Computed values

Task: estimate the optB88-vdW result for ZrNbCN (P4/mmm, tetragonal) (P4/mmm order with 33% unlike pairs) (remark: doubtful: it includes the strain energy of another functional's geometry).
Answer: enthalpy of formation -1.2 eV/atom

Q: What does PBE give for Ho3NiGe2 (Pnma, orthorhombic)?
A: The enthalpy of formation is -0.8 eV/atom.

Q: What does r2SCAN give for Ta2B (I4/mcm, tetragonal)?
A: The enthalpy of formation is -0.6 eV/atom.

Task: estimate the PBE result for Nb3Fe2CoB (Fd-3m, cubic).
Answer: enthalpy of formation -0.2 eV/atom

Q: What does optB88-vdW give for HfSi3O8 (C2, monoclinic)?
A: The enthalpy of formation is -3.1 eV/atom.

Q: What does PBE give for LaPt2Si2 (P4/nmm, tetragonal)?
A: The enthalpy of formation is -1.1 eV/atom.

Q: What does r2SCAN give for W2Mo2Ge3Si5 (Amm2, orthorhombic)?
A: The enthalpy of formation is -0.2 eV/atom.

Q: What does optB88-vdW give for NaGaSeTe (P63mc) (remark: doubtful: it includes the strain energy of another functional's geometry)?
A: The enthalpy of formation is -0.2 eV/atom.